Relaxed structures from a DFT study of these cases:
- a 2-atom Mg cluster on bare AlN(10-10)
- a single Mg adatom on bare AlN(10-10)
- a 3-atom Mg cluster on bare AlN(10-10)
- a 4-atom Mg cluster on bare AlN(10-10)

They can include metastable forms and reference structures, such as a clean host or a free molecule. Learned potentials proposed many of the starting structures, and made any amorphous part.

A slab (Al48Mg3N48), relaxed in r2SCAN+rVV10 with the first 48 atoms held:
99
Lattice="10.556 0 0 -4.6852 8.7729 0 0 0 27.4" pbc="T T F"
N 8.3 0.931 2
N 0.482 2.393 2
N 3.22 3.856 2
N 5.958 5.318 2
N -1.861 6.78 2
N 0.877 8.242 2
Al 1.306 0.851 2.201
Al 4.044 2.313 2.201
Al 6.782 3.775 2.201
Al -1.037 5.237 2.201
Al 1.701 6.699 2.201
Al 4.439 8.161 2.201
Al 6.656 0.716 2.763
N 3.024 0.928 2.84
Al -1.162 2.178 2.763
N 5.762 2.39 2.84
Al 1.576 3.64 2.763
N -2.057 3.853 2.84
Al 4.313 5.102 2.763
N 0.681 5.315 2.84
Al -3.505 6.564 2.763
N 3.419 6.777 2.84
Al -0.767 8.026 2.763
N -4.399 8.239 2.84
N 6.92 0.221 4.64
N -0.898 1.683 4.64
N 1.84 3.146 4.64
N 4.577 4.608 4.64
N -3.241 6.07 4.64
N -0.503 7.532 4.64
Al -0.01 0.019 4.68
Al 2.728 1.482 4.68
Al 5.466 2.944 4.68
Al -2.352 4.406 4.68
Al 0.386 5.868 4.68
Al 3.124 7.33 4.68
Al 5.277 0.003 5.512
N 1.644 0.218 5.535
Al 8.015 1.465 5.512
N 4.381 1.681 5.535
Al 0.197 2.927 5.512
N 7.119 3.143 5.535
Al 2.935 4.389 5.512
N -0.699 4.605 5.535
Al 5.672 5.852 5.512
N 2.039 6.067 5.535
Al -2.146 7.314 5.512
N 4.776 7.529 5.535
Al 1.378 0.749 7.326
N 8.284 0.945 7.314
N 0.477 2.418 7.32
Al 6.828 3.657 7.333
N 3.213 3.879 7.343
Al -0.968 5.129 7.336
N 5.937 5.327 7.305
N -1.863 6.803 7.312
Al 4.484 8.044 7.324
N 0.868 8.269 7.347
Al 4.102 2.193 7.366
Al 1.768 6.586 7.363
N -4.405 8.257 8.146
Al 6.658 0.752 8.224
Al 9.364 2.212 8.16
N 5.752 2.414 8.237
Al 1.559 3.672 8.2
N 8.484 3.871 8.176
Al 4.314 5.146 8.223
N 0.665 5.34 8.238
Al 7.028 6.581 8.151
N 3.416 6.814 8.242
Al -0.79 8.053 8.202
N 2.992 0.946 8.263
N 7.318 6.038 9.919
Al 5.858 8.763 9.911
N -0.89 1.665 9.954
Al -2.335 4.384 9.988
N 4.606 4.606 10.049
N 6.959 0.221 10.069
Al 5.472 2.915 10.089
N 1.839 3.111 10.065
Al 0.402 5.839 10.12
Al 3.171 7.307 10.124
N -0.517 7.516 10.063
Al 2.722 1.426 10.154
Al 5.233 0.115 10.688
Al 0.105 3.028 10.676
Al 2.89 4.504 10.684
Al -2.24 7.344 10.709
N 1.559 0.144 10.94
Al 8.035 1.535 10.9
N 4.386 1.658 10.884
N 7.144 3.151 10.869
N -0.728 4.583 10.857
Al 5.708 5.897 10.938
N 2.059 6.054 10.869
N 4.854 7.547 10.866
Mg 5.909 8.336 12.51
Mg 7.106 4.06 12.751
Mg 8.786 1.86 13.863

A slab (Al48Mg3N48), relaxed in r2SCAN+rVV10 with the first 48 atoms held:
99
Lattice="10.556 0 0 -4.6852 8.7729 0 0 0 27.4" pbc="T T F"
N 8.3 0.931 2
N 0.482 2.393 2
N 3.22 3.856 2
N 5.958 5.318 2
N -1.861 6.78 2
N 0.877 8.242 2
Al 1.306 0.851 2.201
Al 4.044 2.313 2.201
Al 6.782 3.775 2.201
Al -1.037 5.237 2.201
Al 1.701 6.699 2.201
Al 4.439 8.161 2.201
Al 6.656 0.716 2.763
N 3.024 0.928 2.84
Al -1.162 2.178 2.763
N 5.762 2.39 2.84
Al 1.576 3.64 2.763
N -2.057 3.853 2.84
Al 4.313 5.102 2.763
N 0.681 5.315 2.84
Al -3.505 6.564 2.763
N 3.419 6.777 2.84
Al -0.767 8.026 2.763
N -4.399 8.239 2.84
N 6.92 0.221 4.64
N -0.898 1.683 4.64
N 1.84 3.146 4.64
N 4.577 4.608 4.64
N -3.241 6.07 4.64
N -0.503 7.532 4.64
Al -0.01 0.019 4.68
Al 2.728 1.482 4.68
Al 5.466 2.944 4.68
Al -2.352 4.406 4.68
Al 0.386 5.868 4.68
Al 3.124 7.33 4.68
Al 5.277 0.003 5.512
N 1.644 0.218 5.535
Al 8.015 1.465 5.512
N 4.381 1.681 5.535
Al 0.197 2.927 5.512
N 7.119 3.143 5.535
Al 2.935 4.389 5.512
N -0.699 4.605 5.535
Al 5.672 5.852 5.512
N 2.039 6.067 5.535
Al -2.146 7.314 5.512
N 4.776 7.529 5.535
Al 1.363 0.736 7.334
N 8.288 0.954 7.332
Al 4.101 2.201 7.344
N 0.467 2.407 7.317
Al 6.845 3.655 7.347
N 3.202 3.876 7.328
Al -0.975 5.128 7.344
N 5.949 5.334 7.315
Al 1.764 6.588 7.334
N -1.868 6.806 7.328
Al 4.496 8.055 7.339
N 0.874 8.262 7.317
Al 6.625 0.753 8.202
N 2.999 0.945 8.216
Al -1.176 2.224 8.202
N 5.739 2.417 8.215
Al 1.542 3.662 8.192
N -2.067 3.886 8.214
Al 4.311 5.126 8.188
N 0.681 5.345 8.216
Al 7.032 6.58 8.188
N 3.41 6.795 8.221
Al -0.767 8.066 8.192
N -4.409 8.256 8.22
N 6.92 0.193 10.024
N -0.876 1.667 10.023
N 1.822 3.113 10.012
N 4.594 4.599 10.01
N 7.313 6.051 10.01
Al 3.145 7.306 10.034
N -0.466 7.528 10.013
Al 5.87 8.761 10.033
Al 2.762 1.457 10.051
Al 5.478 2.906 10.089
Al -2.327 4.375 10.089
Al 0.387 5.826 10.052
Al 7.955 1.577 10.677
Al 2.903 4.429 10.663
Al -2.162 7.363 10.663
N 7.128 3.126 10.834
Al 5.23 0.11 10.894
N 1.669 0.165 10.907
N 4.363 1.685 10.861
Al 0.134 3.025 10.895
N -0.693 4.622 10.861
Al 5.66 5.876 10.859
N 2.07 6.016 10.909
N 4.782 7.52 10.88
Mg 1.133 0.979 12.722
Mg 1.691 6.914 12.723
Mg 4.76 7.56 12.95

A slab (Al48Mg3N48), relaxed in r2SCAN+rVV10 with the first 48 atoms held:
99
Lattice="10.556 0 0 -4.6852 8.7729 0 0 0 27.4" pbc="T T F"
N 8.3 0.931 2
N 0.482 2.393 2
N 3.22 3.856 2
N 5.958 5.318 2
N -1.861 6.78 2
N 0.877 8.242 2
Al 1.306 0.851 2.201
Al 4.044 2.313 2.201
Al 6.782 3.775 2.201
Al -1.037 5.237 2.201
Al 1.701 6.699 2.201
Al 4.439 8.161 2.201
Al 6.656 0.716 2.763
N 3.024 0.928 2.84
Al -1.162 2.178 2.763
N 5.762 2.39 2.84
Al 1.576 3.64 2.763
N -2.057 3.853 2.84
Al 4.313 5.102 2.763
N 0.681 5.315 2.84
Al -3.505 6.564 2.763
N 3.419 6.777 2.84
Al -0.767 8.026 2.763
N -4.399 8.239 2.84
N 6.92 0.221 4.64
N -0.898 1.683 4.64
N 1.84 3.146 4.64
N 4.577 4.608 4.64
N -3.241 6.07 4.64
N -0.503 7.532 4.64
Al -0.01 0.019 4.68
Al 2.728 1.482 4.68
Al 5.466 2.944 4.68
Al -2.352 4.406 4.68
Al 0.386 5.868 4.68
Al 3.124 7.33 4.68
Al 5.277 0.003 5.512
N 1.644 0.218 5.535
Al 8.015 1.465 5.512
N 4.381 1.681 5.535
Al 0.197 2.927 5.512
N 7.119 3.143 5.535
Al 2.935 4.389 5.512
N -0.699 4.605 5.535
Al 5.672 5.852 5.512
N 2.039 6.067 5.535
Al -2.146 7.314 5.512
N 4.776 7.529 5.535
Al 1.376 0.748 7.328
N 8.283 0.946 7.314
N 0.478 2.416 7.321
Al 6.827 3.658 7.329
N 3.21 3.881 7.347
Al -0.964 5.131 7.332
N 5.935 5.329 7.305
N -1.861 6.804 7.31
Al 4.482 8.045 7.327
N 0.869 8.267 7.346
Al 4.1 2.194 7.363
Al 1.771 6.585 7.368
Al 7.026 6.589 8.143
Al 6.657 0.752 8.223
Al 9.367 2.208 8.163
N 5.749 2.415 8.232
Al 1.555 3.668 8.207
N -2.067 3.868 8.16
Al 4.31 5.149 8.223
N 0.665 5.339 8.245
Al -0.789 8.053 8.203
N -4.411 8.261 8.157
N 2.994 0.946 8.26
N 3.417 6.818 8.256
N 7.322 6.037 9.898
Al 5.857 8.766 9.933
N 9.654 1.665 9.962
Al -2.329 4.388 9.954
N 6.958 0.224 10.068
Al 2.727 1.423 10.149
Al 5.462 2.922 10.078
N 1.833 3.108 10.07
N 4.6 4.615 10.054
Al 0.403 5.833 10.128
Al 3.177 7.311 10.145
N -0.507 7.51 10.06
Al 5.233 0.115 10.686
Al 0.102 3.009 10.718
Al 2.884 4.503 10.688
Al -2.228 7.325 10.711
N 7.131 3.181 10.832
N 1.583 0.131 10.92
Al 8.006 1.562 10.895
N 4.39 1.659 10.881
N -0.738 4.576 10.868
Al 5.723 5.898 10.916
N 2.058 6.054 10.883
N 4.865 7.548 10.909
Mg 6.071 8.296 12.538
Mg 7.275 4.051 12.699
Mg 9.132 1.707 13.721

A slab (Al48Mg3N48), relaxed in r2SCAN+rVV10 with the first 48 atoms held:
99
Lattice="10.556 0 0 -4.6852 8.7729 0 0 0 27.4" pbc="T T F"
N 8.3 0.931 2
N 0.482 2.393 2
N 3.22 3.856 2
N 5.958 5.318 2
N -1.861 6.78 2
N 0.877 8.242 2
Al 1.306 0.851 2.201
Al 4.044 2.313 2.201
Al 6.782 3.775 2.201
Al -1.037 5.237 2.201
Al 1.701 6.699 2.201
Al 4.439 8.161 2.201
Al 6.656 0.716 2.763
N 3.024 0.928 2.84
Al -1.162 2.178 2.763
N 5.762 2.39 2.84
Al 1.576 3.64 2.763
N -2.057 3.853 2.84
Al 4.313 5.102 2.763
N 0.681 5.315 2.84
Al -3.505 6.564 2.763
N 3.419 6.777 2.84
Al -0.767 8.026 2.763
N -4.399 8.239 2.84
N 6.92 0.221 4.64
N -0.898 1.683 4.64
N 1.84 3.146 4.64
N 4.577 4.608 4.64
N -3.241 6.07 4.64
N -0.503 7.532 4.64
Al -0.01 0.019 4.68
Al 2.728 1.482 4.68
Al 5.466 2.944 4.68
Al -2.352 4.406 4.68
Al 0.386 5.868 4.68
Al 3.124 7.33 4.68
Al 5.277 0.003 5.512
N 1.644 0.218 5.535
Al 8.015 1.465 5.512
N 4.381 1.681 5.535
Al 0.197 2.927 5.512
N 7.119 3.143 5.535
Al 2.935 4.389 5.512
N -0.699 4.605 5.535
Al 5.672 5.852 5.512
N 2.039 6.067 5.535
Al -2.146 7.314 5.512
N 4.776 7.529 5.535
Al 1.371 0.738 7.344
N 8.291 0.948 7.316
Al 4.105 2.198 7.348
N 0.469 2.413 7.331
Al 6.841 3.664 7.336
N 3.212 3.877 7.326
Al -0.975 5.122 7.348
N 5.948 5.335 7.31
Al 1.759 6.583 7.343
N -1.874 6.798 7.326
Al 4.499 8.049 7.332
N 0.867 8.264 7.331
Al 6.651 0.754 8.191
N 3.01 0.954 8.233
Al 9.365 2.203 8.191
N 5.758 2.415 8.216
Al 1.562 3.674 8.187
N 8.481 3.87 8.216
Al 4.312 5.141 8.191
N 0.667 5.34 8.234
Al 7.02 6.587 8.191
N 3.408 6.804 8.203
Al -0.788 8.057 8.186
N 6.14 8.263 8.204
N 6.94 0.211 10.017
N 9.655 1.661 10.017
N 1.854 3.128 10.039
N 4.601 4.595 9.994
N 7.313 6.043 9.995
Al 3.133 7.295 10.033
N -0.496 7.51 10.039
Al -4.67 8.764 10.034
Al 2.744 1.447 10.115
Al 5.474 2.914 10.054
Al -2.332 4.383 10.054
Al 0.406 5.835 10.116
Al 5.226 0.12 10.659
Al 0.128 3.035 10.659
Al 2.903 4.508 10.667
Al -2.227 7.406 10.667
N 4.787 7.509 10.827
N 1.634 0.19 10.869
Al 7.992 1.509 10.873
N 4.403 1.671 10.873
N 7.125 3.131 10.906
N -0.702 4.581 10.873
Al 5.661 5.873 10.936
N 2.068 6.059 10.869
Mg 6.672 3.967 12.79
Mg 4.587 7.872 12.776
Mg 7.909 1.647 14.078

A slab (Al48Mg3N48), relaxed in PBEsol with the first 48 atoms held:
99
Lattice="10.556 0 0 -4.6852 8.7729 0 0 0 27.4" pbc="T T F"
N 8.3 0.931 2
N 0.482 2.393 2
N 3.22 3.856 2
N 5.958 5.318 2
N -1.861 6.78 2
N 0.877 8.242 2
Al 1.306 0.851 2.201
Al 4.044 2.313 2.201
Al 6.782 3.775 2.201
Al -1.037 5.237 2.201
Al 1.701 6.699 2.201
Al 4.439 8.161 2.201
Al 6.656 0.716 2.763
N 3.024 0.928 2.84
Al -1.162 2.178 2.763
N 5.762 2.39 2.84
Al 1.576 3.64 2.763
N -2.057 3.853 2.84
Al 4.313 5.102 2.763
N 0.681 5.315 2.84
Al -3.505 6.564 2.763
N 3.419 6.777 2.84
Al -0.767 8.026 2.763
N -4.399 8.239 2.84
N 6.92 0.221 4.64
N -0.898 1.683 4.64
N 1.84 3.146 4.64
N 4.577 4.608 4.64
N -3.241 6.07 4.64
N -0.503 7.532 4.64
Al -0.01 0.019 4.68
Al 2.728 1.482 4.68
Al 5.466 2.944 4.68
Al -2.352 4.406 4.68
Al 0.386 5.868 4.68
Al 3.124 7.33 4.68
Al 5.277 0.003 5.512
N 1.644 0.218 5.535
Al 8.015 1.465 5.512
N 4.381 1.681 5.535
Al 0.197 2.927 5.512
N 7.119 3.143 5.535
Al 2.935 4.389 5.512
N -0.699 4.605 5.535
Al 5.672 5.852 5.512
N 2.039 6.067 5.535
Al -2.146 7.314 5.512
N 4.776 7.529 5.535
Al 1.364 0.736 7.34
N 8.286 0.958 7.336
N 0.464 2.407 7.32
N 3.199 3.874 7.333
N 5.948 5.336 7.323
Al 1.764 6.588 7.34
N -1.865 6.808 7.333
Al 4.495 8.056 7.345
N 0.875 8.265 7.32
Al 4.1 2.198 7.351
Al 6.846 3.654 7.353
Al -0.972 5.126 7.351
Al 6.626 0.752 8.217
N 2.999 0.946 8.228
Al -1.175 2.223 8.216
N 5.738 2.42 8.229
Al 1.539 3.658 8.207
N -2.068 3.889 8.229
Al 4.303 5.123 8.191
N 0.681 5.345 8.228
Al -3.517 6.584 8.191
N 3.41 6.797 8.236
Al -0.761 8.067 8.207
N -4.411 8.258 8.236
N 6.918 0.197 10.038
N -0.876 1.672 10.038
N 1.81 3.103 10.025
N 4.594 4.595 10.026
N 7.317 6.048 10.026
N -0.451 7.532 10.025
Al 2.762 1.449 10.07
Al 5.48 2.895 10.104
Al -2.319 4.367 10.104
Al 0.394 5.822 10.07
Al 3.132 7.301 10.056
Al -4.676 8.769 10.056
Al 7.954 1.579 10.696
Al 2.897 4.408 10.696
Al -2.14 7.355 10.695
Al 5.647 5.899 10.788
N 1.676 0.155 10.935
N 4.355 1.698 10.902
N 7.123 3.135 10.873
N -0.698 4.636 10.902
N 2.074 6.005 10.934
N 4.779 7.524 10.922
Al 5.236 0.111 10.954
Al 0.131 3.022 10.953
Mg 1.121 1.039 12.732
Mg 1.648 6.957 12.731
Mg 4.758 7.563 13

A slab (Al48Mg3N48), relaxed in rev-vdW-DF2 with the first 48 atoms held:
99
Lattice="10.556 0 0 -4.6852 8.7729 0 0 0 27.4" pbc="T T F"
N 8.3 0.931 2
N 0.482 2.393 2
N 3.22 3.856 2
N 5.958 5.318 2
N -1.861 6.78 2
N 0.877 8.242 2
Al 1.306 0.851 2.201
Al 4.044 2.313 2.201
Al 6.782 3.775 2.201
Al -1.037 5.237 2.201
Al 1.701 6.699 2.201
Al 4.439 8.161 2.201
Al 6.656 0.716 2.763
N 3.024 0.928 2.84
Al -1.162 2.178 2.763
N 5.762 2.39 2.84
Al 1.576 3.64 2.763
N -2.057 3.853 2.84
Al 4.313 5.102 2.763
N 0.681 5.315 2.84
Al -3.505 6.564 2.763
N 3.419 6.777 2.84
Al -0.767 8.026 2.763
N -4.399 8.239 2.84
N 6.92 0.221 4.64
N -0.898 1.683 4.64
N 1.84 3.146 4.64
N 4.577 4.608 4.64
N -3.241 6.07 4.64
N -0.503 7.532 4.64
Al -0.01 0.019 4.68
Al 2.728 1.482 4.68
Al 5.466 2.944 4.68
Al -2.352 4.406 4.68
Al 0.386 5.868 4.68
Al 3.124 7.33 4.68
Al 5.277 0.003 5.512
N 1.644 0.218 5.535
Al 8.015 1.465 5.512
N 4.381 1.681 5.535
Al 0.197 2.927 5.512
N 7.119 3.143 5.535
Al 2.935 4.389 5.512
N -0.699 4.605 5.535
Al 5.672 5.852 5.512
N 2.039 6.067 5.535
Al -2.146 7.314 5.512
N 4.776 7.529 5.535
Al 1.363 0.736 7.347
N 8.287 0.957 7.343
N 0.465 2.408 7.327
N 3.2 3.875 7.337
N 5.947 5.337 7.329
Al 1.764 6.588 7.347
N -1.866 6.807 7.337
N 0.874 8.265 7.327
Al 4.101 2.197 7.356
Al 6.847 3.652 7.359
Al -0.972 5.125 7.356
Al 4.495 8.055 7.353
Al 6.626 0.749 8.23
N 2.998 0.946 8.24
Al -1.173 2.221 8.23
N 5.738 2.419 8.242
Al 1.54 3.658 8.218
N -2.068 3.888 8.241
Al 4.303 5.124 8.202
N 0.681 5.346 8.24
Al -3.517 6.585 8.202
Al -0.763 8.066 8.218
N 3.409 6.798 8.253
N -4.412 8.259 8.253
N 1.812 3.107 10.039
N 4.591 4.596 10.04
N 7.317 6.052 10.04
N -0.455 7.533 10.038
N 6.917 0.197 10.061
Al 2.76 1.451 10.086
N -0.876 1.672 10.061
Al 5.477 2.898 10.122
Al -2.319 4.371 10.122
Al 0.393 5.825 10.086
Al 3.135 7.302 10.082
Al -4.678 8.766 10.082
Al 7.953 1.582 10.718
Al 2.895 4.412 10.722
Al -2.142 7.359 10.722
Al 5.651 5.892 10.814
N 4.355 1.695 10.916
N 7.122 3.138 10.89
N -0.697 4.635 10.917
Al 5.232 0.106 10.985
N 1.673 0.16 10.963
Al 0.136 3.023 10.984
N 2.07 6.01 10.962
N 4.783 7.517 10.957
Mg 1.16 1.069 12.785
Mg 1.6 6.942 12.785
Mg 4.781 7.52 13.059

A slab (Al48Mg3N48), relaxed in PBEsol with the first 48 atoms held:
99
Lattice="10.556 0 0 -4.6852 8.7729 0 0 0 27.4" pbc="T T F"
N 8.3 0.931 2
N 0.482 2.393 2
N 3.22 3.856 2
N 5.958 5.318 2
N -1.861 6.78 2
N 0.877 8.242 2
Al 1.306 0.851 2.201
Al 4.044 2.313 2.201
Al 6.782 3.775 2.201
Al -1.037 5.237 2.201
Al 1.701 6.699 2.201
Al 4.439 8.161 2.201
Al 6.656 0.716 2.763
N 3.024 0.928 2.84
Al -1.162 2.178 2.763
N 5.762 2.39 2.84
Al 1.576 3.64 2.763
N -2.057 3.853 2.84
Al 4.313 5.102 2.763
N 0.681 5.315 2.84
Al -3.505 6.564 2.763
N 3.419 6.777 2.84
Al -0.767 8.026 2.763
N -4.399 8.239 2.84
N 6.92 0.221 4.64
N -0.898 1.683 4.64
N 1.84 3.146 4.64
N 4.577 4.608 4.64
N -3.241 6.07 4.64
N -0.503 7.532 4.64
Al -0.01 0.019 4.68
Al 2.728 1.482 4.68
Al 5.466 2.944 4.68
Al -2.352 4.406 4.68
Al 0.386 5.868 4.68
Al 3.124 7.33 4.68
Al 5.277 0.003 5.512
N 1.644 0.218 5.535
Al 8.015 1.465 5.512
N 4.381 1.681 5.535
Al 0.197 2.927 5.512
N 7.119 3.143 5.535
Al 2.935 4.389 5.512
N -0.699 4.605 5.535
Al 5.672 5.852 5.512
N 2.039 6.067 5.535
Al -2.146 7.314 5.512
N 4.776 7.529 5.535
Al 1.374 0.74 7.346
N 8.29 0.95 7.32
N 0.468 2.417 7.335
Al 6.841 3.664 7.345
N 3.212 3.878 7.331
N 5.948 5.336 7.314
Al 1.755 6.581 7.346
N -1.875 6.799 7.331
Al 4.499 8.048 7.335
N 0.865 8.267 7.335
Al 4.107 2.199 7.358
Al -0.977 5.121 7.358
Al 6.651 0.755 8.201
N 3.01 0.957 8.249
Al 9.364 2.204 8.201
N 5.758 2.42 8.241
Al 1.563 3.674 8.2
N 8.477 3.872 8.241
Al 4.313 5.137 8.204
N 0.665 5.342 8.249
Al 7.022 6.584 8.204
N 3.405 6.801 8.205
Al -0.789 8.056 8.2
N -4.412 8.264 8.205
N 6.938 0.212 10.025
N 9.655 1.663 10.025
N 4.607 4.595 10.013
N 7.309 6.038 10.014
Al 3.128 7.292 10.03
Al -4.666 8.768 10.031
Al 2.746 1.445 10.133
Al 5.483 2.912 10.092
N 1.857 3.128 10.055
Al -2.335 4.374 10.093
Al 0.406 5.833 10.133
N -0.498 7.508 10.055
Al 5.225 0.121 10.678
Al 0.128 3.037 10.678
Al 2.907 4.512 10.687
Al -2.232 7.406 10.687
N 4.78 7.523 10.815
N 1.627 0.196 10.9
Al 8.001 1.491 10.899
N 4.399 1.675 10.915
N -0.704 4.587 10.915
N 2.067 6.068 10.899
N 7.13 3.122 10.989
Al 5.649 5.895 10.957
Mg 4.523 7.994 12.737
Mg 6.619 4.074 12.844
Mg 7.811 1.838 14.09

A slab (Al48Mg3N48), relaxed in rev-vdW-DF2 with the first 48 atoms held:
99
Lattice="10.556 0 0 -4.6852 8.7729 0 0 0 27.4" pbc="T T F"
N 8.3 0.931 2
N 0.482 2.393 2
N 3.22 3.856 2
N 5.958 5.318 2
N -1.861 6.78 2
N 0.877 8.242 2
Al 1.306 0.851 2.201
Al 4.044 2.313 2.201
Al 6.782 3.775 2.201
Al -1.037 5.237 2.201
Al 1.701 6.699 2.201
Al 4.439 8.161 2.201
Al 6.656 0.716 2.763
N 3.024 0.928 2.84
Al -1.162 2.178 2.763
N 5.762 2.39 2.84
Al 1.576 3.64 2.763
N -2.057 3.853 2.84
Al 4.313 5.102 2.763
N 0.681 5.315 2.84
Al -3.505 6.564 2.763
N 3.419 6.777 2.84
Al -0.767 8.026 2.763
N -4.399 8.239 2.84
N 6.92 0.221 4.64
N -0.898 1.683 4.64
N 1.84 3.146 4.64
N 4.577 4.608 4.64
N -3.241 6.07 4.64
N -0.503 7.532 4.64
Al -0.01 0.019 4.68
Al 2.728 1.482 4.68
Al 5.466 2.944 4.68
Al -2.352 4.406 4.68
Al 0.386 5.868 4.68
Al 3.124 7.33 4.68
Al 5.277 0.003 5.512
N 1.644 0.218 5.535
Al 8.015 1.465 5.512
N 4.381 1.681 5.535
Al 0.197 2.927 5.512
N 7.119 3.143 5.535
Al 2.935 4.389 5.512
N -0.699 4.605 5.535
Al 5.672 5.852 5.512
N 2.039 6.067 5.535
Al -2.146 7.314 5.512
N 4.776 7.529 5.535
N 8.29 0.95 7.325
N 0.468 2.416 7.34
N 3.212 3.878 7.336
N 5.948 5.335 7.32
N -1.875 6.799 7.336
Al 4.5 8.047 7.342
N 0.866 8.266 7.34
Al 1.374 0.738 7.354
Al 4.107 2.197 7.364
Al 6.841 3.663 7.352
Al -0.977 5.12 7.364
Al 1.757 6.58 7.354
Al 6.651 0.753 8.213
Al 9.365 2.203 8.213
Al 1.564 3.673 8.211
Al 4.314 5.135 8.217
Al 7.023 6.581 8.217
N 3.407 6.801 8.221
Al -0.788 8.055 8.211
N -4.413 8.262 8.221
N 3.01 0.957 8.262
N 5.758 2.42 8.253
N 8.477 3.872 8.253
N 0.665 5.341 8.261
N 6.939 0.211 10.042
N 9.656 1.662 10.042
N 4.606 4.597 10.032
N 7.308 6.04 10.032
Al 5.484 2.913 10.11
N 1.857 3.128 10.07
Al -2.337 4.375 10.11
Al 3.132 7.291 10.052
N -0.498 7.508 10.07
Al -4.667 8.764 10.052
Al 2.747 1.446 10.152
Al 0.405 5.832 10.152
Al 5.229 0.114 10.712
Al 0.132 3.03 10.712
Al 2.907 4.507 10.72
Al -2.228 7.402 10.72
N 1.629 0.195 10.918
Al 8 1.494 10.923
N 4.402 1.672 10.933
N -0.703 4.583 10.933
N 2.066 6.066 10.919
N 4.78 7.521 10.857
N 7.13 3.124 11.009
Al 5.652 5.89 10.996
Mg 4.491 8.06 12.769
Mg 6.614 4.089 12.878
Mg 7.797 1.871 14.212

A slab (Al48Mg4N48), relaxed in r2SCAN+rVV10 with the first 48 atoms held:
100
Lattice="10.556 0 0 -4.6852 8.7729 0 0 0 27.4" pbc="T T F"
N 8.3 0.931 2
N 0.482 2.393 2
N 3.22 3.856 2
N 5.958 5.318 2
N -1.861 6.78 2
N 0.877 8.242 2
Al 1.306 0.851 2.201
Al 4.044 2.313 2.201
Al 6.782 3.775 2.201
Al -1.037 5.237 2.201
Al 1.701 6.699 2.201
Al 4.439 8.161 2.201
Al 6.656 0.716 2.763
N 3.024 0.928 2.84
Al -1.162 2.178 2.763
N 5.762 2.39 2.84
Al 1.576 3.64 2.763
N -2.057 3.853 2.84
Al 4.313 5.102 2.763
N 0.681 5.315 2.84
Al -3.505 6.564 2.763
N 3.419 6.777 2.84
Al -0.767 8.026 2.763
N -4.399 8.239 2.84
N 6.92 0.221 4.64
N -0.898 1.683 4.64
N 1.84 3.146 4.64
N 4.577 4.608 4.64
N -3.241 6.07 4.64
N -0.503 7.532 4.64
Al -0.01 0.019 4.68
Al 2.728 1.482 4.68
Al 5.466 2.944 4.68
Al -2.352 4.406 4.68
Al 0.386 5.868 4.68
Al 3.124 7.33 4.68
Al 5.277 0.003 5.512
N 1.644 0.218 5.535
Al 8.015 1.465 5.512
N 4.381 1.681 5.535
Al 0.197 2.927 5.512
N 7.119 3.143 5.535
Al 2.935 4.389 5.512
N -0.699 4.605 5.535
Al 5.672 5.852 5.512
N 2.039 6.067 5.535
Al -2.146 7.314 5.512
N 4.776 7.529 5.535
N 8.293 0.95 7.321
Al 4.089 2.192 7.322
N 0.461 2.417 7.342
Al 6.855 3.672 7.318
N 3.201 3.872 7.311
N 5.951 5.342 7.309
Al 1.75 6.588 7.339
N -1.867 6.806 7.347
Al 4.501 8.059 7.332
N 0.866 8.259 7.326
Al 1.371 0.741 7.35
Al -0.977 5.122 7.362
N 5.764 2.388 8.12
Al 4.285 5.153 8.149
Al 6.655 0.725 8.21
N 3.015 0.957 8.242
Al 9.353 2.206 8.219
Al 1.564 3.675 8.209
N 8.47 3.88 8.243
N 0.672 5.347 8.241
Al 7.03 6.584 8.208
N 3.4 6.816 8.205
Al -0.764 8.066 8.225
N 6.143 8.259 8.217
Al 5.484 2.927 9.854
N 4.594 4.586 9.897
Al 0.017 0 10.04
N 6.932 0.206 10.033
N 1.853 3.124 10.04
Al 3.135 7.303 10.032
Al 2.751 1.458 10.11
N 9.628 1.662 10.055
Al 8.2 4.363 10.122
Al 0.402 5.834 10.103
N 7.313 6.043 10.053
N -0.466 7.545 10.084
Al 0.133 3.027 10.684
Al -2.199 7.416 10.687
N 4.428 1.766 10.846
Al 2.991 4.388 10.818
Al 5.615 5.828 10.82
Al 5.269 0.123 10.914
N 1.642 0.196 10.886
N 7.016 3.139 10.878
N -0.694 4.582 10.88
N 2.093 6.003 10.875
N 4.808 7.48 10.857
Al 7.944 1.531 10.971
Mg 5.529 2.741 12.428
Mg 4.682 8.185 12.745
Mg 2.295 6.231 12.895
Mg 6.762 0.264 13.557
